Computed values

compound, system, method, remark, dissolution energy of bixbyite Gd₂O₃ with displaced host cations forming monoclinic HfO₂ [eV per Gd], "doping-induced shift in the vacuum-level offset (high-E_vac side minus low-E_vac side, as assigned before doping) [eV]"
unsupported 6-cation-layer Hf₀.₅Zr₀.₅O₂ (001) slab cleaved from the monoclinic P21/c phase, "Hf and Zr planes in alternation, 2×1 cell, bare slab, 2 Gd substituted for Hf and 1 O vacancy per 53 Å² cell, dopants in the next-to-surface cation layer of the pre-doping lower-vacuum-level face", r2SCAN+rVV10, not checked against measurements; includes a lasting rearrangement of the host, 0.495, 0.57